First-principles data

formula	space group	case	functional	remark	result	lab value
zinc blende AlN with Zn on 25% of the cation sites and Mo on 8.33% of the cation sites	-	stress-free, one quasi-random Al32Zn12Mo4N48 cell	DFT-r2SCAN	not checked against measurements	lattice constant a 4.457 Å	-
cation-deficient wurtzite ZnO with 2.08% of cation sites vacant to compensate Sn on 2.08% of cation sites	-	stress-free, one quasi-random Zn46SnO48 cell	DFT (LDA)	not checked against measurements	lattice constant a 3.200 Å; lattice constant c 5.143 Å	-
layered hexagonal (held flat) Al0.67Sc0.33N with Mg on 2.08% of the cation sites and Si on 2.08% of the cation sites	-	stress-free, one quasi-random Al30Sc16SiMgN48 cell	DFT (LDA)	not checked against measurements	lattice constant a 3.412 Å; lattice constant c 4.222 Å	-
Hf0.25Zr0.75O2 (polar orthorhombic Pca2₁) doped with Ba on 3.12% of the cation sublattice and charge-balanced by vacancies on 1.56% of O sites	-	stress-free, one quasi-random Zr24Hf7BaO63 cell	DFT-PBEsol	not checked against measurements	lattice constant a 5.270 Å; lattice constant b 5.045 Å; lattice constant c 5.091 Å	-
SrZrO3 perovskite (1 Ga replacing Zr, 1 H interstitial, 8-f.u. cell)	-	lowest arrangement found, stress-free, space group P1, pseudocubic axes a ≤ b ≤ c	DFT (LDA)	not checked against measurements	lattice constant a 4.030 Å; lattice constant b 4.038 Å; lattice constant c 4.051 Å; volume per formula unit 65.92 Å³; mean bond angle at the anions that join octahedra 154.8 degrees; largest deviation of a cell angle from 90° 0.7 degrees	-
Be-Ge co-doped h-BN-like GaN (4.17% Be, 4.17% Ge of cation sites), constrained to be planar	-	stress-free, one quasi-random Ga44Be2Ge2N48 cell	DFT-PBEsol	not checked against measurements	lattice constant a 3.281 Å; lattice constant c 4.751 Å	-
rock salt ZnO with Mn on 33.3% of the cation sites	-	stress-free, one quasi-random Zn32Mn16O48 cell	DFT-PBEsol	not checked against measurements	lattice constant a 4.317 Å	-
Ca-Ti co-doped h-BN-like GaN (16.7% Ca, 16.7% Ti of cation sites), constrained to be planar	-	clamped to the wurtzite phase's (0001) plane at 0% biaxial strain, one quasi-random Ga32Ca8Ti8N48 cell	DFT (LDA)	not checked against measurements	lattice constant a 3.270 Å; lattice constant c 4.820 Å	-
polar orthorhombic (Pca21) HfO2 with Al on 3.12% of the cation sites and H on 1.56% of the anion sites	-	stress-free, one quasi-random Hf31AlO63H cell	DFT-PBEsol	not checked against measurements	lattice constant a 5.226 Å; lattice constant b 5.004 Å; lattice constant c 5.024 Å	-
layered hexagonal (held flat) GaN with Mg on 37.5% of the cation sites and W on 12.5% of the cation sites	-	stress-free, one quasi-random Ga24Mg18W6N48 cell	r2SCAN+rVV10	not checked against measurements; an electronic state is unsure	lattice constant a 3.442 Å; lattice constant c 4.511 Å	-
CuZn	Pm-3m	-	RPBE	-	lattice constant a 3.002 Å	a = 2.951 Å (CsCl type (B2))
ZrO2 in the polar orthorhombic Pca2_1 structure with N substituted on 3.12% and Cl on 3.12% of the anion sites	-	stress-free, Zr32O60N2Cl2 cell	DFT (LDA)	not checked against measurements	lattice constant a 5.244 Å; lattice constant b 5.051 Å; lattice constant c 5.058 Å	-
wz-GaN:Mg,Sn with 16.7% Mg and 16.7% Sn as percentages of all cation sites	-	stress-free, one quasi-random Ga32Mg8Sn8N48 cell	DFT-r2SCAN	not checked against measurements	lattice constant a 3.267 Å; lattice constant c 5.283 Å	-
Al0.75Sc0.25N, layered hexagonal, buckling suppressed by constraint, Si dopant on 6.25% and compensating V_cation on 2.08% of cation sites	-	clamped to the wurtzite phase's (0001) plane at -1% biaxial strain, one quasi-random Al32Sc12Si3N48 cell	r2SCAN+rVV10	not checked against measurements	lattice constant a 3.180 Å; lattice constant c 4.558 Å	-
RP-type layered perovskite Ba4Ti3O10	-	(001) film at -2% biaxial strain, space group Fmm2, the ideal Ruddlesden-Popper cell's axes a ≤ b	DFT-PBEsol	not checked against measurements	lattice constant a 3.919 Å; lattice constant b 3.919 Å; lattice constant c 29.430 Å; volume per formula unit 225.95 Å³; mean bond angle at the anions that join octahedra 178.8 degrees	-
wz-GaN:Sr,Ge with 4.17% Sr and 4.17% Ge as percentages of all cation sites	-	stress-free, one quasi-random Ga44Sr2Ge2N48 cell	DFT (LDA)	not checked against measurements	lattice constant a 3.181 Å; lattice constant c 5.179 Å	-